Computed values

* L12 ScIr3 (space group Pm-3m): r²SCAN enthalpy of formation -0.66 eV/atom